DFT results

TiSiO4 (Cmmm, No. 65) by DFT (PBE) => K0 236 GPa
Hf2S3Se (P3m1), +3% biaxial strain in the (0001) plane, other dimensions held by hybrid DFT (HSE06) => calculated lowest direct bandgap 2.319 eV
Sc2PdIn (F-43m) by MACE-MPA-0 (machine-learned potential) (remark: without LO-TO splitting) => ω_max(Γ) 209 cm⁻¹
ordered Ta0.5Nb0.5Co3 (P4/mmm, No. 123), (001) biaxial strain, ε = -0.8% by MACE-MPA-0 (machine-learned potential) => energy difference ΔE with respect to the unstrained lattice 1.662 meV per atom, mean in-plane stress (negative in compression) -2.766 GPa
RuFeS4 (P2/m) by MACE-MPA-0 (machine-learned potential) => lowest optical phonon frequency at Γ (imaginary shown as negative) 152.8 cm⁻¹
CuAuGa2Se4 (I-4) by DFT (PBEsol) => atomic volume 23.0 A^3/atom
Y2Ga3AlN6 (P3m1) by PBE0 => calculated band gap 2.94 eV
Al2BN3 (P3m1, No. 156) by SCAN => directionally averaged hole effective mass (harmonic mean) 0.794 m0